{"formula": "TiNb2Mo5", "sg": "I4/mmm", "case": "Ta substituting for Ti, 1 in 4", "xc": "r2SCAN+SOC", "mean density of states in a window of roughly ±0.4 eV centred on E_F [states/eV per atom]": 0.704}
{"formula": "LaScP", "sg": "I4/mmm", "case": "Lu substituting for Sc, 1 in 10", "xc": "DFT (PBEsol)", "energy of substitution [eV]": 0.3}
{"formula": "LaMnAl11", "sg": "P-1", "case": "Ni substituting for Al (next to 10 Al), 1 in 22", "xc": "r2SCAN meta-GGA", "mean density of states in a window of roughly ±0.4 eV centred on E_F [states/eV per atom]": 0.421}
{"formula": "tetragonal RhNb4Ta3", "sg": "P4/mmm", "xc": "DFT (PBEsol)", "mean density of states in a window of roughly ±0.2 eV centred on E_F [states/eV per atom]": 0.950, "G_H [GPa]": 50.30, "Hill-averaged Young's modulus [GPa]": 139.6, "C11 [GPa]": 270.8, "C12 [GPa]": 186.6, "C13 [GPa]": 163.5}
{"formula": "tetragonal SnZnCu2S4", "sg": "I-42m", "case": "Ca substitutional on Sn, site fraction 1/4", "xc": "HSE06 hybrid DFT", "energy of substitution [eV]": -0.4}
{"formula": "triclinic CdPbSeTe", "sg": "P1", "case": "neutral Te self-interstitial, supercell size: 36 atoms, reference: pure elements", "xc": "HSE06 hybrid DFT", "remark": "doubtful: it includes the strain energy of another functional's geometry", "formation energy E_f [eV]": 0.6}
{"formula": "orthorhombic ordered Sn0.25Ge0.75Te", "sg": "Amm2", "xc": "revTPSS", "mean density of states in a window of roughly ±0.4 eV centred on E_F [states/eV per atom]": 0.258}
{"formula": "tetragonal AgY2Mg", "sg": "P4/mmm", "xc": "DFT (PBEsol)", "ΔH_f [eV per atom]": -0.2}